First-principles data

A (010) film of Ta3Al (about 10 Å thick (on the ordered crystal's own axes), with Ga for the outermost Al) was studied in DFT (r2SCAN), where its workfunction equals 4.4 eV.
A Cl_O center (next to 2 Ru) in Ba3ZrRu2O9 (P63/mmc, #194) (1 in every 18 substituted) was studied in hybrid DFT (HSE06) (remark: doubtful: the cells may differ in a second way, such as a distortion that only some of them made, so their differences needn't come from the stated change), where its electronic density of states near the Fermi level (within about 0.4 eV) equals 0.141 states/eV per atom.
P substituting for Te (site 2 of 2) in Ge6SSe3Te2 (P3m1) (1 in 6) was studied in PET-OMAD-S (machine-learned potential) (remark: doubtful: it relaxed to a cell whose proportions differ from the given one's by over 8%), where its substitution energy equals 0.3 eV.
Within DFT-LDA, Mg2ScSn3 (Cmmm, #65) (remark: doubtful: it includes the strain energy of another functional's geometry) is found to have an enthalpy of formation of -0.4 eV per atom.
A V_Ca^0 center in ordered CaZnSi0.5Ge0.5 (P-6m2, #187) (24-atom cell, μ_i = μ_i(pure element)) was studied in MACE-MPA-0 (machine-learned potential), where its formation energy E_f equals 2.9 eV.
Within DFT (PBEsol), Ni2Sn2Sb (P-1, #2) is found to have a unit-cell parameter a of 3.980 Å, a length of lattice vector b of 5.139 Å and a c-axis length of 9.090 Å.
The (010) surface of BaN6 (P21/m) (6.5 Å film) was studied in DFT-LDA, where its ionisation energy equals 5.5 eV.
A neutral Mg vacancy in MgPd5Te (P4/mmm) (28-atom cell) was studied in hybrid DFT (HSE06), where its electronic density of states near the Fermi level (within about 0.4 eV) equals 0.267 states/eV per atom.